Computed values

| formula | space group | system | method | remark | result | experiment |
|---|---|---|---|---|---|---|
| PbGeSi4N8 | No. 82 | +4.5% shear strain between [100] and [001] | r²SCAN | doubtful | reciprocal of the direction-averaged inverse hole effective mass 1.410 m_0 | - |
| C22H12S4 | No. 2 | - | SCC-DFTB+LJ (tight binding) | doubtful | reciprocal of the direction-averaged inverse hole effective mass 4.425 m_0 | - |
| SrWO4 | No. 13 | +3% uniaxial strain along [001], other dimensions held | GGA-PBEsol | - | reciprocal of the direction-averaged inverse hole effective mass 1.916 m_0; E_strain 6.737 meV per atom; σ_uniaxial (tensile > 0) 5.402 GPa | - |
| PSiF7 | No. 2 | - | r2SCAN+rVV10+SOC | doubtful | reciprocal of the direction-averaged inverse hole effective mass 7.845 m_0 | - |
| C7H3ClN2O2 | No. 2 | at 1.5 GPa | HSE06+D3(BJ) | doubtful | reciprocal of the direction-averaged inverse hole effective mass 3.099 m_0 | - |
| KAg2SbCl6 | No. 146 | - | GGA-PBEsol | doubtful | reciprocal of the direction-averaged inverse hole effective mass 2.778 m_0 | - |
| InAlN2 | C2/m | - | GGA-PBEsol | - | reciprocal of the direction-averaged inverse hole effective mass 0.577 m_0 | - |
| α-quartz GeO2 | P3121 | -2% uniaxial strain along [0001] | AM05 | doubtful | reciprocal of the direction-averaged inverse hole effective mass 4.535 m_0 | - |
| Na4ZnSb2 | No. 166 | - | r²SCAN | - | reciprocal of the direction-averaged inverse hole effective mass 0.619 m_0 | - |
| MgCd3TeSe3 | R3m | - | r²SCAN | - | reciprocal of the direction-averaged inverse hole effective mass 0.324 m_0 | - |
| ZnIn3AsTe4 | No. 1 | P1 order with 44% unlike pairs | r²SCAN | - | reciprocal of the direction-averaged inverse hole effective mass 0.214 m_0; energy relative to the P1 ordering with 50% unlike pairs 4.156 meV per atom | - |
| 3R-MoSe2 | - | -1% uniaxial strain along [0001] | LAK | - | reciprocal of the direction-averaged inverse hole effective mass 0.904 m_0 | MoSe2 (phase not stated): hole mass 0.75 m_e (monolayer, spin-resolved, heavier of two spin-split valence bands) |
| C4H7I2NS2 | No. 9 | - | GGA-PBEsol | doubtful | reciprocal of the direction-averaged inverse hole effective mass 3.738 m_0 | - |
| SrGeCl6 | No. 166 | - | SCAN | - | reciprocal of the direction-averaged inverse hole effective mass 2.304 m_0 | - |
| SnSe | - | sheet | LDA | doubtful | reciprocal of the direction-averaged inverse hole effective mass 0.076 m_0 | - |
| CBr3F3Si | No. 12 | - | HSE06+D3 | doubtful | reciprocal of the direction-averaged inverse hole effective mass 2.141 m_0 | - |